compound	space group	case	functional	remark	formation energy E_f [eV]
Ga2Sr2Ge	No. 12	neutral point defect Sr_i, supercell size: 30 atoms, reference: pure elements	DFT-LDA	doubtful: it includes the strain energy of another functional's geometry	0.95
Ni6Co2SiGe3	No. 6	neutral point defect Va_Co (next to 5 Ge and 8 Ni), supercell size: 24 atoms, reference: pure elements	DFT-LDA	doubtful: it includes the strain energy of another functional's geometry	0.60
Zr3NbAl12	P4mm	neutral Zr-on-Al antisite (site 1 of 8), 64-atom cell, from the pure elements	PET-OMat-S (machine-learned potential)	-	0.59
Cd4HgZnTe6	R3	neutral Te-on-Cd antisite (site 1 of 2), 24-atom cell, from the pure elements	DFT (PBEsol)	-	2.08
Y3Sc2InN6	P4mm	neutral Y vacancy (site 2 of 3), 48-atom cell, from the pure elements	r²SCAN+D3(BJ)	-	9.41
CaLaInSn	F-43m	neutral Sn-on-Ca antisite, 32-atom cell, from the pure elements	PET-MAD-S 1.6 (machine-learned potential)	-	1.09
InScY2O	No. 123	neutral point defect Y_In, supercell size: 30 atoms, reference: pure elements	MACE-MPA-0 (machine-learned potential)	-	2.72
FeK2O6I	No. 225	neutral point defect Fe_I, supercell size: 40 atoms, reference: pure elements	r²SCAN+rVV10	not the ground state	0.00
Zn2IrY8	No. 2	neutral point defect Y_Zn, supercell size: 33 atoms, reference: pure elements	r²SCAN+D3(BJ)-ATM	doubtful: it includes the strain energy of another functional's geometry	1.81
AuLaSrSTe2	No. 63	neutral point defect La_Au, supercell size: 36 atoms, reference: pure elements	HSE06 hybrid DFT	doubtful: it includes the strain energy of another functional's geometry	-0.21
Pd6LuNaO8	No. 200	neutral point defect Pd_i, supercell size: 32 atoms, reference: pure elements	DFT (PBEsol)	-	4.32
MnMg2CaSe4	No. 69	neutral point defect Va_Mg, supercell size: 32 atoms, reference: pure elements	MS0	doubtful: it includes the strain energy of another functional's geometry	2.75
OsLa6I10	No. 2	neutral point defect Os_i, supercell size: 34 atoms, reference: pure elements	HSE06 hybrid DFT	-	2.81
Ti7CN6	No. 12	neutral point defect Va_Ti (site 1 of 4), supercell size: 42 atoms, reference: pure elements	SG4	doubtful: it includes the strain energy of another functional's geometry	4.99
GaAsS3Se	No. 1	neutral point defect Se_S (site 3 of 3), supercell size: 36 atoms, reference: pure elements	r2SCAN meta-GGA	-	0.14
Ba8Sb5Te	No. 82	neutral point defect N_i, supercell size: 28 atoms, reference: pure elements	MS-B86bl	doubtful: it includes the strain energy of another functional's geometry	1.41
Bi4Sn2In5	No. 10	neutral point defect Va_In (site 3 of 3), supercell size: 33 atoms, reference: pure elements	HSE06 hybrid DFT	doubtful: it includes the strain energy of another functional's geometry	0.01
BeCdHg6Se8	P-42m	neutral Hg interstitial, 32-atom cell, from the pure elements	PET-OMat-S (machine-learned potential)	-	1.54
Zn5CdS5Se	No. 146	neutral point defect Cu_i, supercell size: 24 atoms, reference: pure elements	r2SCAN meta-GGA	-	2.93
Al3AgLa3Ge2	No. 157	neutral point defect Al_i, supercell size: 27 atoms, reference: pure elements	N12	doubtful: it includes the strain energy of another functional's geometry	2.28
TaNbW2	Pmmm	neutral Nb vacancy, 32-atom cell, from the pure elements	SevenNet-l3i5 (machine-learned potential)	-	2.49
Pt5RhTa6	No. 71	neutral point defect Pt_Ta (next to 6 Pt, 2 Rh and 4 Ta), supercell size: 36 atoms, reference: pure elements	r2SCAN meta-GGA	-	0.28
MgHgZn2Te4	P3m1	neutral Hg-on-Mg antisite, 32-atom cell, from the pure elements	HSE06 hybrid DFT	doubtful: it includes the strain energy of another functional's geometry	1.55
HfPt4Se10	P-3m1	neutral Pt vacancy (site 1 of 2), 45-atom cell, from the pure elements	rev-vdW-DF2	doubtful: it includes the strain energy of another functional's geometry	3.11